Relaxed structures from a DFT study of Mn substituting for Al at the coincidence interface of Al-terminated θ-CuAl2(001) with O-terminated α-quartz SiO2(0001)

They can include metastable forms and reference structures, such as a clean host or a free molecule. Learned potentials proposed many of the starting structures, and made any amorphous part.

A periodic cell (Al59Cu30MnO60Si25, net moment 3.8 μB), relaxed in r2SCAN with the first 33 atoms held:
175
Lattice="6.0007 6.0007 0 -12.0015 6.0007 0 0.1169 0.6609 22.6178" pbc="T T T"
Al 0.619 3.66 0.053
Al -5.55 5.508 0.087
Al 3.239 3.536 0.199
Al -7.924 4.222 0.271
Cu -5.971 8.107 0.367
Cu 0.267 1.267 0.821
Al 4.254 6.035 0.824
Al -0.19 6.169 0.822
Cu -5.81 2.96 0.87
Al -7.875 6.956 1.012
Cu -3.74 4.125 1.244
Al -4.161 9.247 1.242
Si 0.973 8.276 19.82
Si -8.948 5.575 20.029
Si -3.844 6.82 20.084
Si -0.735 3.488 20.204
Si -7.188 10.127 20.227
O -0.461 8.734 20.315
O -10.153 6.341 20.795
O -2.442 6.659 20.939
O -5.091 6.608 21.023
O 2.003 7.923 21.016
O -8.457 9.69 21.11
O -2.273 10.514 21.092
O 0.512 3.317 21.195
O -2.027 3.926 21.155
Al -1.923 8.589 21.187
O -5.868 10.186 21.176
Cu -9.641 8.009 22.038
Al -5.25 11.638 22.083
Al -3.192 2.905 22.272
Al -2.028 5.475 22.258
Cu 2.129 6.307 22.436
Cu -2.007 7.806 1.09
Cu -9.87 5.687 1.419
Cu -1.142 3.597 1.749
Cu -4.203 6.749 1.777
Cu 1.937 7.035 1.809
Cu -7.156 9.68 1.96
Al -2.227 5.655 2.872
Al 0.854 4.783 2.988
Al -5.193 4.767 3.104
Al -6.133 7.682 3.132
Al -0.204 7.703 3.115
Al -0.267 1.629 3.158
Al 2.754 2.834 3.193
Al -3.186 2.835 3.268
Al -8.065 5.728 3.295
Al 3.82 5.631 3.352
Al -3.02 8.568 3.354
Al -5.056 10.504 3.377
Cu -10.177 6.693 4.131
Cu -7.089 3.709 4.229
Cu -1.1 3.734 4.248
Cu 1.836 6.727 4.28
Cu -4.144 6.681 4.371
Cu -7.147 9.662 4.433
Al -2.048 1.649 5.487
Al 0.932 2.68 5.459
Al -5.046 2.779 5.46
Al -3.115 4.69 5.487
Al -0.131 5.72 5.465
Al -6.152 5.765 5.498
Al -8.157 7.642 5.489
Al -3.22 10.612 5.524
Al 2.748 4.606 5.626
Al -2.058 7.572 5.593
Al -5.133 8.723 5.645
Al -6.181 11.72 5.582
Cu -1.106 9.689 6.578
Cu -1.046 3.685 6.651
Cu -10.121 6.661 6.657
Cu 1.929 6.71 6.724
Cu -4.124 6.699 6.82
Cu -7.26 9.618 6.865
Al -7.939 5.823 7.66
Al -0.163 7.564 7.726
Al -3.093 2.795 7.763
Al -5.03 4.656 7.858
Al -2.139 5.663 7.949
Al -3.159 8.729 7.934
Mn -5.178 10.56 7.904
Al -0.05 1.598 7.959
Al 0.884 4.781 7.981
Al 3.934 5.733 7.98
Al -6.069 7.793 8.132
Al -9.276 8.665 8.055
Cu -0.995 9.564 8.87
Cu -1.119 3.659 9.037
Cu -10.036 6.428 9.082
Cu 2.003 6.948 9.19
Cu -4.103 6.735 9.411
Cu -7.275 9.705 9.456
Al -8.674 4.671 10.038
Al -8.007 7.281 10.109
Al -6.023 5.345 10.278
Al 0.491 8.465 10.34
Al -2.143 7.932 10.413
Al -2.486 2.405 10.565
Al 0.703 4.061 10.604
Al -5.569 11.069 10.559
Al 3.344 5.527 10.698
Al -1.853 5.244 10.776
Al -5.628 8.136 10.898
Al -10.477 7.75 11.03
O -5.425 3.944 11.549
O -2.541 9.54 11.519
O -2.855 3.918 11.706
O -5.021 9.717 11.748
O 4 7.032 11.782
O -8.849 7.558 11.826
O -0.407 4.984 11.884
O 2.023 5.151 11.856
O -11.506 6.444 11.856
O -6.327 7.641 12.47
Si -4.204 4.156 12.614
Si -3.68 9.561 12.682
Si -0.753 0.831 12.842
Si 0.797 5.423 12.891
Si -7.797 7.849 13.042
O -4.285 5.653 13.184
O 0.518 6.899 13.482
O -3.53 8.165 13.458
O -0.458 2.205 13.606
O -8.105 9.344 13.592
O -3.614 10.811 13.678
O -4.212 3.111 13.839
O 5.075 5.633 13.89
O 0.953 4.377 14.113
Si -3.847 6.792 14.243
O -8.077 6.853 14.278
Si 1.074 7.901 14.642
Si -7.413 10.303 14.68
Si 0.05 3.211 14.773
Si -8.823 5.57 14.872
O -2.501 6.253 14.962
O -4.991 7.093 15.335
O -1.245 3.914 15.407
O -7.737 4.54 15.447
O -6.202 9.482 15.383
O 2.147 7.059 15.49
O -0.087 8.502 15.593
O 0.915 2.395 15.846
O 3.547 4.783 15.8
O -9.883 6.043 15.991
Si -2 5.178 16.069
Si -5.673 8.224 16.27
Si 2.705 5.946 16.533
Si -0.883 9.626 16.456
O -3.277 4.515 16.789
Si -10.497 7.275 16.853
O -1.004 5.983 17.049
O -6.858 7.466 17.065
O -5.85 4.568 17.263
O 1.488 5.169 17.27
O -4.562 8.812 17.284
O 3.673 6.775 17.514
O -1.939 8.937 17.484
O -11.699 6.691 17.753
O -9.34 7.958 17.763
Si -4.385 4.639 17.949
Si 0.201 5.713 18.103
Si -3.347 9.228 18.231
Si -7.823 7.794 18.331
Si 4.901 6.806 18.558
O -4.057 6.052 18.682
O -3.465 10.753 18.721
O 0.736 7.045 18.797
O -4.256 3.447 18.997
O -7.148 9.115 18.958
O -0.395 4.669 19.16
O -1.138 2.188 19.368
O -7.852 6.629 19.457
O 4.693 5.616 19.604
O -3.409 8.386 19.66

A periodic cell (Al59Cu30MnO60Si25, net moment 3.8 μB), relaxed in r2SCAN with the first 33 atoms held:
175
Lattice="6.0007 6.0007 0 -12.0015 6.0007 0 0.1169 0.6609 22.6178" pbc="T T T"
Al 0.619 3.66 0.053
Al -5.55 5.508 0.087
Al 3.239 3.536 0.199
Al -7.924 4.222 0.271
Cu -5.971 8.107 0.367
Cu 0.267 1.267 0.821
Al 4.254 6.035 0.824
Al -0.19 6.169 0.822
Cu -5.81 2.96 0.87
Al -7.875 6.956 1.012
Cu -3.74 4.125 1.244
Al -4.161 9.247 1.242
Si 0.973 8.276 19.82
Si -8.948 5.575 20.029
Si -3.844 6.82 20.084
Si -0.735 3.488 20.204
Si -7.188 10.127 20.227
O -0.461 8.734 20.315
O -10.153 6.341 20.795
O -2.442 6.659 20.939
O -5.091 6.608 21.023
O 2.003 7.923 21.016
O -8.457 9.69 21.11
O -2.273 10.514 21.092
O 0.512 3.317 21.195
O -2.027 3.926 21.155
Al -1.923 8.589 21.187
O -5.868 10.186 21.176
Cu -9.641 8.009 22.038
Al -5.25 11.638 22.083
Al -3.192 2.905 22.272
Al -2.028 5.475 22.258
Cu 2.129 6.307 22.436
Cu -2.005 7.808 1.08
Cu -9.87 5.677 1.403
Cu -1.137 3.621 1.759
Cu -4.195 6.75 1.767
Cu 1.944 7.043 1.808
Cu -7.16 9.687 1.965
Al -2.217 5.671 2.881
Al 0.842 4.816 3.001
Al -5.184 4.77 3.102
Al -6.128 7.689 3.118
Al -0.194 7.725 3.101
Al -0.259 1.664 3.165
Al 2.738 2.868 3.241
Al -3.183 2.849 3.271
Al -8.08 5.746 3.287
Al -2.985 8.554 3.339
Al 3.815 5.638 3.351
Al -5.032 10.501 3.394
Cu -7.081 3.73 4.212
Cu -10.185 6.705 4.161
Cu -1.099 3.765 4.267
Cu 1.843 6.746 4.281
Cu -4.135 6.685 4.359
Cu -7.138 9.673 4.439
Al -2.06 1.68 5.492
Al 0.925 2.708 5.496
Al -5.076 2.77 5.493
Al -3.148 4.682 5.484
Al -6.172 5.775 5.482
Al -0.124 5.758 5.488
Al -8.153 7.667 5.524
Al -3.198 10.632 5.495
Al 2.776 4.614 5.646
Al -2.048 7.579 5.596
Al -5.111 8.712 5.629
Al -6.202 11.758 5.557
Cu -1.147 9.721 6.563
Cu -1.074 3.714 6.66
Cu -10.149 6.668 6.688
Cu 1.956 6.711 6.717
Cu -4.164 6.694 6.8
Cu -7.184 9.675 6.885
Al -7.964 5.814 7.672
Mn -0.236 7.512 7.684
Al -3.124 2.807 7.772
Al -5.079 4.651 7.841
Al -3.115 8.664 7.94
Al -5.127 10.584 7.881
Al -0.08 1.663 7.989
Al 0.867 4.846 8.008
Al -2.23 5.645 7.979
Al 3.928 5.781 7.974
Al -9.27 8.708 8.039
Al -6.098 7.756 8.095
Cu -1.041 9.602 8.858
Cu -1.138 3.7 9.044
Cu -10.077 6.415 9.102
Cu 2.015 6.952 9.192
Cu -4.147 6.76 9.399
Cu -7.239 9.737 9.434
Al -8.64 4.703 10.094
Al -8.018 7.308 10.092
Al 0.525 8.521 10.227
Al -6.033 5.369 10.276
Al -2.135 7.918 10.401
Al -2.473 2.428 10.574
Al 0.702 4.064 10.595
Al -5.581 11.1 10.601
Al 3.351 5.57 10.706
Al -1.843 5.278 10.811
Al -5.627 8.148 10.886
Al -10.496 7.757 11.043
O -5.409 3.942 11.51
O -2.511 9.534 11.541
O -2.842 3.936 11.722
O -4.993 9.726 11.726
O 4.013 7.061 11.795
O -8.852 7.595 11.807
O -0.377 4.989 11.882
O 2.062 5.165 11.884
O -11.498 6.456 11.909
O -6.333 7.677 12.459
Si -4.211 4.157 12.603
Si -3.669 9.555 12.685
Si -0.759 0.848 12.873
Si 0.822 5.425 12.898
Si -7.804 7.865 13.032
O -4.317 5.65 13.185
O 0.515 6.895 13.49
O -3.545 8.156 13.455
O -0.468 2.219 13.637
O -8.117 9.348 13.607
O -3.62 10.8 13.687
O -4.223 3.111 13.826
O 5.051 5.644 13.91
O 0.966 4.379 14.122
Si -3.865 6.786 14.242
O -8.08 6.846 14.25
Si 1.072 7.904 14.64
Si -7.426 10.307 14.694
Si 0.058 3.226 14.794
Si -8.822 5.573 14.868
O -2.515 6.247 14.956
O -5.003 7.094 15.337
O -1.233 3.932 15.432
O -7.731 4.548 15.445
O -6.208 9.488 15.39
O 2.154 7.068 15.486
O -0.084 8.506 15.598
O 3.538 4.78 15.819
O 0.922 2.406 15.862
O -9.875 6.055 15.989
Si -2.011 5.188 16.076
Si -5.681 8.227 16.272
Si 2.695 5.952 16.536
Si -0.885 9.63 16.457
O -3.288 4.515 16.786
Si -10.498 7.276 16.86
O -1.031 6.003 17.065
O -6.869 7.469 17.063
O -5.858 4.57 17.272
O 1.465 5.18 17.256
O -4.568 8.811 17.288
O 3.66 6.776 17.524
O -1.946 8.94 17.479
O -11.707 6.684 17.746
O -9.347 7.954 17.781
Si -4.391 4.64 17.951
Si 0.186 5.721 18.103
Si -3.351 9.228 18.231
Si -7.825 7.793 18.336
Si 4.897 6.805 18.558
O -4.059 6.053 18.683
O -3.467 10.754 18.721
O 0.735 7.045 18.799
O -4.255 3.447 18.998
O -7.147 9.113 18.96
O -0.399 4.67 19.159
O -1.133 2.187 19.367
O -7.848 6.626 19.461
O 4.692 5.617 19.607
O -3.41 8.386 19.66

A periodic cell (Al59Cu30MnO60Si25, net moment 3.9 μB), relaxed in r2SCAN with the first 33 atoms held:
175
Lattice="6.0007 6.0007 0 -12.0015 6.0007 0 0.1169 0.6609 22.6178" pbc="T T T"
Al 0.619 3.66 0.053
Al -5.55 5.508 0.087
Al 3.239 3.536 0.199
Al -7.924 4.222 0.271
Cu -5.971 8.107 0.367
Cu 0.267 1.267 0.821
Al 4.254 6.035 0.824
Al -0.19 6.169 0.822
Cu -5.81 2.96 0.87
Al -7.875 6.956 1.012
Cu -3.74 4.125 1.244
Al -4.161 9.247 1.242
Si 0.973 8.276 19.82
Si -8.948 5.575 20.029
Si -3.844 6.82 20.084
Si -0.735 3.488 20.204
Si -7.188 10.127 20.227
O -0.461 8.734 20.315
O -10.153 6.341 20.795
O -2.442 6.659 20.939
O -5.091 6.608 21.023
O 2.003 7.923 21.016
O -8.457 9.69 21.11
O -2.273 10.514 21.092
O 0.512 3.317 21.195
O -2.027 3.926 21.155
Al -1.923 8.589 21.187
O -5.868 10.186 21.176
Cu -9.641 8.009 22.038
Al -5.25 11.638 22.083
Al -3.192 2.905 22.272
Al -2.028 5.475 22.258
Cu 2.129 6.307 22.436
Cu -2.002 7.804 1.079
Cu -9.875 5.685 1.42
Cu -1.135 3.583 1.758
Cu -4.19 6.744 1.762
Cu 1.941 7.032 1.81
Cu -7.151 9.682 1.955
Al -2.218 5.644 2.872
Al 0.854 4.779 2.987
Al -5.189 4.758 3.096
Al -6.121 7.672 3.106
Al -0.204 7.697 3.112
Al -0.272 1.613 3.172
Al 2.754 2.845 3.235
Al -3.178 2.83 3.269
Al 3.806 5.612 3.345
Al -8.07 5.726 3.289
Al -3.004 8.555 3.336
Al -5.039 10.495 3.395
Cu -7.082 3.706 4.221
Cu -10.184 6.683 4.164
Cu -1.095 3.719 4.263
Cu -4.133 6.663 4.349
Cu 1.838 6.727 4.276
Cu -7.127 9.643 4.416
Al -2.057 1.644 5.519
Al 0.952 2.697 5.471
Al -5.048 2.786 5.458
Al -3.103 4.687 5.489
Al -0.132 5.735 5.46
Al -6.144 5.751 5.497
Al -8.133 7.634 5.504
Al -3.194 10.606 5.5
Al -2.065 7.57 5.576
Al -5.101 8.689 5.613
Al -6.232 11.725 5.582
Al 2.789 4.626 5.659
Cu -1.119 9.685 6.574
Cu -1.018 3.717 6.661
Cu -10.136 6.653 6.678
Cu 1.887 6.762 6.715
Cu -4.12 6.683 6.805
Cu -7.158 9.61 6.843
Al -7.956 5.79 7.664
Al -0.189 7.584 7.732
Al -3.045 2.781 7.787
Al -5.028 4.636 7.856
Al -3.151 8.703 7.92
Al -5.178 10.588 7.897
Al -0.1 1.613 7.954
Al 0.932 4.828 7.997
Al -2.15 5.665 7.954
Mn 3.822 5.661 8.026
Al -9.222 8.702 8.02
Al -6.08 7.71 8.074
Cu -1.025 9.579 8.872
Cu -1.091 3.697 9.048
Cu -10.067 6.415 9.089
Cu 1.948 7.029 9.213
Cu -4.114 6.75 9.399
Cu -7.198 9.661 9.424
Al -8.64 4.711 10.082
Al -8.004 7.294 10.092
Al -6.019 5.368 10.27
Al -2.175 7.95 10.424
Al 0.45 8.5 10.371
Al -2.508 2.453 10.563
Al 0.712 4.082 10.617
Al -5.601 11.102 10.584
Al 3.336 5.615 10.68
Al -1.84 5.278 10.788
Al -5.619 8.168 10.882
Al -10.49 7.76 11.027
O -2.543 9.564 11.541
O -5.442 3.983 11.562
O -2.864 3.962 11.704
O 2.027 5.167 11.835
O 3.973 7.091 11.809
O -8.85 7.586 11.807
O -5.021 9.752 11.753
O -0.401 5.002 11.898
O -11.534 6.477 11.872
O -6.328 7.66 12.446
Si -4.21 4.193 12.617
Si -3.689 9.594 12.698
Si -0.777 0.877 12.86
Si 0.813 5.446 12.889
Si -7.795 7.875 13.022
O -4.287 5.689 13.186
O 0.54 6.925 13.473
O -3.543 8.202 13.479
O -0.46 2.244 13.621
O -8.093 9.374 13.57
O -3.623 10.849 13.687
O -4.211 3.146 13.841
O 5.051 5.675 13.905
O 0.977 4.402 14.112
Si -3.858 6.822 14.253
O -8.076 6.884 14.263
Si 1.081 7.93 14.639
Si -7.423 10.328 14.677
Si 0.063 3.249 14.782
Si -8.817 5.605 14.872
O -2.513 6.286 14.976
O -5.012 7.111 15.335
O -1.227 3.963 15.413
O -7.729 4.571 15.438
O -6.213 9.507 15.385
O 2.153 7.088 15.49
O -0.091 8.52 15.584
O 3.527 4.79 15.794
O 0.92 2.426 15.855
O -9.867 6.078 15.998
Si -2.01 5.207 16.078
Si -5.692 8.243 16.27
Si -0.889 9.643 16.448
Si 2.692 5.959 16.527
O -3.285 4.52 16.782
Si -10.501 7.299 16.86
O -1.033 6.013 17.075
O -6.883 7.482 17.055
O 1.461 5.185 17.244
O -5.857 4.574 17.267
O -4.579 8.82 17.289
O 3.659 6.772 17.521
O -1.954 8.952 17.465
O -11.71 6.702 17.741
O -9.355 7.977 17.788
Si -4.389 4.641 17.947
Si 0.188 5.721 18.104
Si -3.356 9.232 18.227
Si -7.832 7.8 18.335
Si 4.895 6.808 18.557
O -4.059 6.051 18.683
O -3.472 10.755 18.723
O 0.741 7.04 18.806
O -4.257 3.444 18.991
O -7.144 9.113 18.961
O -0.394 4.663 19.154
O -1.142 2.187 19.371
O -7.853 6.627 19.453
O 4.696 5.615 19.602
O -3.408 8.384 19.655

A slab (Al59Cu30MnO60Si25, net moment 5.6 μB), relaxed in r2SCAN with the first 33 atoms held:
175
Lattice="6.0007 6.0007 0 -12.0015 6.0007 0 0 0 34.44" pbc="T T F"
Si 0.973 8.276 14.96
Si -8.948 5.575 15.169
Si -3.844 6.82 15.224
Si -0.735 3.488 15.343
Si -7.188 10.127 15.366
O -0.461 8.734 15.455
O -10.153 6.341 15.935
O -2.442 6.659 16.078
O 3.544 3.689 16.25
O -8.274 4.513 16.232
O -5.091 6.608 16.162
O 2.003 7.923 16.155
O 0.512 3.317 16.334
O -2.027 3.926 16.295
Al -1.923 8.589 16.326
O -5.868 10.186 16.315
Al -11.251 5.637 17.222
Cu -9.641 8.009 17.177
Al -3.192 2.905 17.411
Al -2.028 5.475 17.397
Cu 2.129 6.307 17.576
Al 0.736 4.32 17.81
Al -5.433 6.169 17.845
Al 3.356 4.197 17.956
Al -7.807 4.883 18.028
Cu -5.854 8.768 18.124
Cu 0.384 1.928 18.578
Cu -5.693 3.621 18.627
Al 4.371 6.695 18.581
Al -0.073 6.829 18.58
Al -7.758 7.617 18.769
Cu -3.624 4.786 19.001
Al -4.044 9.908 18.999
O -8.609 7.806 6.535
O -3.504 9.713 6.498
O -0.251 0.69 6.578
O -3.263 3.977 6.57
O 1.541 5.706 6.676
O -10.898 6.523 7.417
O -6.268 7.83 7.606
O -2.167 4.127 7.747
O 2.667 5.833 7.823
Si -4.076 9.253 7.903
Si -7.91 7.769 7.986
Si -3.748 4.032 8.113
O -5.754 9.102 8.077
Si -0.338 0.581 8.188
Si 1.139 5.423 8.216
O -3.461 7.804 8.328
O -4.453 5.33 8.739
O -4.344 2.748 8.84
O 0.853 3.965 8.79
O -8.24 6.421 8.812
O 5.2 5.304 8.989
O -8.241 9 8.994
O -0.69 1.847 9.103
O 0.288 6.515 9.057
O -3.821 10.294 9.143
Si -3.897 6.704 9.4
Si -0.031 3.114 9.837
Si -7.515 10.153 9.838
Si -8.954 5.437 9.855
Si 0.896 7.782 9.875
O -2.596 6.332 10.291
O -1.212 4.041 10.405
O -5.058 7.265 10.376
O -7.795 4.749 10.749
O 3.324 4.899 10.69
O -0.261 8.588 10.65
O -9.933 6.253 10.874
O 1.951 7.186 10.941
O -6.46 9.519 10.897
O 0.881 2.593 11.071
Si -1.938 5.21 11.224
Si -5.688 8.237 11.476
Si -6.908 3.725 11.587
Si 2.693 5.966 11.696
Si -10.466 7.372 11.902
O -3.105 4.444 12.047
O -0.884 5.974 12.181
O -5.739 4.554 12.347
O -6.723 7.332 12.34
O -4.511 8.784 12.452
O 1.606 5.117 12.571
O 3.805 6.692 12.607
O -1.877 9.014 12.702
O -9.252 7.947 12.829
O 0.415 0.74 12.904
Si -4.313 4.619 13.085
Si 0.267 5.69 13.271
Si -3.317 9.238 13.383
Si -7.78 7.762 13.475
Si -1.005 0.797 13.673
O -4.026 6.045 13.836
O -9.486 4.76 13.883
O 0.762 7.034 13.977
O -7.145 9.104 14.12
O -4.252 3.468 14.193
O -0.401 4.702 14.352
O -1.113 2.177 14.514
O -7.861 6.651 14.663
O 4.766 5.63 14.766
O -3.392 8.397 14.839
Cu -1.886 8.47 18.869
Cu -9.752 6.346 19.191
Cu -1.032 4.287 19.509
Cu -4.096 7.399 19.552
Cu 2.032 7.699 19.579
Cu -7.022 10.362 19.695
Al -2.122 6.32 20.641
Al 0.961 5.436 20.738
Al -0.188 2.307 20.902
Al 2.876 3.498 20.921
Al -5.106 5.404 20.884
Al -6.027 8.338 20.861
Al -0.107 8.403 20.889
Al -3.087 3.502 21.016
Al 3.91 6.321 21.081
Al -7.958 6.375 21.071
Al -2.878 9.223 21.115
Al -4.901 11.168 21.151
Cu -10.083 7.378 21.906
Cu -1.012 4.412 21.994
Cu 1.914 7.402 22.026
Cu -6.99 4.377 22.113
Cu -4.044 7.32 22.105
Cu -7.02 10.329 22.121
Al 1.007 3.394 23.192
Al -0.078 6.411 23.211
Al -8.045 8.315 23.248
Al -0.116 0.442 23.265
Al -2.03 2.364 23.296
Al -4.973 3.437 23.32
Al -9.086 5.313 23.323
Al -3.049 5.319 23.268
Al 2.873 5.289 23.313
Al -6.088 6.422 23.329
Al -4.996 9.38 23.33
Al -1.965 8.297 23.404
Cu -0.989 4.394 24.411
Cu 1.933 7.339 24.434
Cu -10.077 7.368 24.441
Cu -7.049 4.378 24.538
Cu -4.049 7.369 24.514
Cu -7.054 10.365 24.504
Al -0.122 2.349 25.6
Mn -3.097 3.444 25.595
Al 2.888 3.399 25.649
Al 1.008 5.325 25.619
Al -1.987 6.38 25.639
Al 3.968 6.448 25.629
Al -4.984 5.305 25.688
Al -8.022 6.437 25.663
Al -6.112 8.319 25.691
Al -0.057 8.321 25.67
Al -3.113 9.43 25.709
Al -5.017 11.335 25.662
Cu -1.019 4.385 26.893
Cu -10.086 7.38 26.929
Cu 1.94 7.362 26.915
Cu -7.073 10.385 26.944
Cu -7.062 4.36 26.993
Cu -4.057 7.377 26.975
Al -2.016 2.353 27.824
Al -0.185 0.488 27.87
Al -4.926 3.459 27.892
Al 1.022 3.466 27.883
Al -9.154 5.311 27.914
Al -3.094 5.275 27.885
Al 2.856 5.308 27.894
Al -0.047 6.366 27.945
Al -6.155 6.456 27.916
Al -1.902 8.201 27.879
Al -8.01 8.303 27.912
Al -4.985 9.478 27.915

A slab (Al59Cu30MnO60Si25, net moment 5.4 μB), relaxed in r2SCAN with the first 33 atoms held:
175
Lattice="6.0007 6.0007 0 -12.0015 6.0007 0 0 0 34.44" pbc="T T F"
Si 0.973 8.276 14.96
Si -8.948 5.575 15.169
Si -3.844 6.82 15.224
Si -0.735 3.488 15.343
Si -7.188 10.127 15.366
O -0.461 8.734 15.455
O -10.153 6.341 15.935
O -2.442 6.659 16.078
O 3.544 3.689 16.25
O -8.274 4.513 16.232
O -5.091 6.608 16.162
O 2.003 7.923 16.155
O 0.512 3.317 16.334
O -2.027 3.926 16.295
Al -1.923 8.589 16.326
O -5.868 10.186 16.315
Al -11.251 5.637 17.222
Cu -9.641 8.009 17.177
Al -3.192 2.905 17.411
Al -2.028 5.475 17.397
Cu 2.129 6.307 17.576
Al 0.736 4.32 17.81
Al -5.433 6.169 17.845
Al 3.356 4.197 17.956
Al -7.807 4.883 18.028
Cu -5.854 8.768 18.124
Cu 0.384 1.928 18.578
Cu -5.693 3.621 18.627
Al 4.371 6.695 18.581
Al -0.073 6.829 18.58
Al -7.758 7.617 18.769
Cu -3.624 4.786 19.001
Al -4.044 9.908 18.999
O -8.613 7.804 6.537
O -3.503 9.714 6.499
O -0.249 0.685 6.577
O -3.265 3.975 6.569
O 1.54 5.705 6.673
O -10.897 6.517 7.416
O -6.269 7.832 7.604
O -2.167 4.127 7.744
O 2.667 5.834 7.819
Si -4.076 9.254 7.903
Si -7.91 7.77 7.986
Si -3.748 4.032 8.112
O -5.753 9.103 8.077
Si -0.337 0.58 8.187
Si 1.139 5.424 8.215
O -3.461 7.805 8.328
O -4.452 5.331 8.738
O -4.341 2.749 8.843
O 0.855 3.967 8.791
O -8.238 6.422 8.813
O 5.199 5.306 8.991
O -8.241 9.001 8.993
O -0.687 1.849 9.099
O 0.289 6.517 9.055
O -3.821 10.295 9.143
Si -3.896 6.705 9.4
Si -0.03 3.114 9.837
Si -7.515 10.153 9.839
Si -8.953 5.438 9.856
Si 0.897 7.782 9.876
O -2.595 6.332 10.291
O -1.213 4.04 10.403
O -5.058 7.265 10.376
O -7.795 4.748 10.75
O 3.324 4.897 10.691
O -0.261 8.588 10.65
O -9.933 6.253 10.874
O 1.95 7.184 10.942
O -6.46 9.518 10.897
O 0.88 2.592 11.072
Si -1.938 5.21 11.224
Si -5.687 8.237 11.476
Si -6.908 3.725 11.588
Si 2.693 5.965 11.697
Si -10.466 7.373 11.902
O -3.105 4.443 12.047
O -0.882 5.973 12.18
O -5.738 4.554 12.347
O -6.723 7.331 12.34
O -4.511 8.784 12.452
O 1.607 5.117 12.573
O 3.806 6.693 12.606
O -1.877 9.014 12.703
O -9.252 7.947 12.829
O 0.416 0.739 12.905
Si -4.312 4.619 13.085
Si 0.268 5.689 13.272
Si -3.317 9.238 13.384
Si -7.78 7.762 13.475
Si -1.005 0.797 13.673
O -4.025 6.045 13.836
O -9.486 4.76 13.882
O 0.761 7.035 13.976
O -7.145 9.104 14.12
O -4.252 3.468 14.193
O -0.401 4.702 14.353
O -1.113 2.177 14.514
O -7.862 6.651 14.663
O 4.765 5.63 14.765
O -3.392 8.397 14.838
Cu -1.886 8.472 18.867
Cu -9.757 6.349 19.197
Cu -1.034 4.271 19.513
Cu -4.092 7.399 19.533
Cu 2.034 7.697 19.587
Cu -7.027 10.358 19.701
Al -2.121 6.314 20.625
Al -5.133 5.414 20.847
Al 0.934 5.451 20.763
Al -0.19 2.295 20.902
Al 2.859 3.51 20.927
Al -6.016 8.344 20.855
Al -0.112 8.399 20.88
Al -3.108 3.51 21.034
Al 3.904 6.312 21.076
Al -7.965 6.376 21.08
Al -2.872 9.208 21.104
Al -4.883 11.151 21.161
Cu -10.087 7.374 21.906
Cu -1.024 4.401 22.01
Cu 1.912 7.405 22.044
Cu -6.993 4.375 22.091
Cu -4.052 7.316 22.085
Cu -7.011 10.323 22.123
Al 1 3.396 23.198
Al -3.052 5.342 23.24
Al -0.11 6.43 23.225
Al -8.046 8.308 23.242
Al -0.105 0.422 23.27
Al -2.014 2.337 23.275
Al -4.992 3.444 23.295
Al -9.072 5.273 23.349
Al 2.866 5.292 23.323
Al -6.09 6.412 23.312
Al -2.006 8.33 23.437
Al -4.966 9.366 23.355
Cu -1.033 4.379 24.43
Cu -10.066 7.364 24.426
Cu -7.001 4.395 24.527
Cu -4.077 7.315 24.504
Cu 1.939 7.373 24.455
Cu -7.063 10.345 24.495
Al -0.097 2.311 25.598
Al -3.09 3.426 25.631
Al 2.879 3.393 25.636
Al 0.995 5.322 25.623
Al -2.017 6.424 25.637
Al 3.996 6.41 25.638
Al -4.996 11.307 25.641
Al -4.998 5.313 25.709
Al -8.026 6.408 25.664
Al -6.093 8.318 25.689
Al -0.108 8.34 25.667
Mn -3.115 9.43 25.686
Cu -1.052 4.36 26.887
Cu -10.076 7.375 26.914
Cu 1.952 7.374 26.916
Cu -7.079 10.37 26.937
Cu -7.032 4.387 27.005
Cu -4.085 7.345 26.988
Al -1.976 8.271 27.847
Al -0.081 0.381 27.927
Al -1.928 2.255 27.852
Al -4.929 3.458 27.913
Al 1.003 3.451 27.877
Al -9.154 5.29 27.895
Al -3.092 5.283 27.914
Al 2.834 5.286 27.88
Al -0.118 6.418 27.89
Al -6.192 6.494 27.924
Al -8.04 8.326 27.924
Al -4.976 9.469 27.898
